Computed values

Formula; Symmetry; Functional; V/N [Å^3/atom]
tetragonal TcZn8Si7Sb16; I-4; PBEsol; 27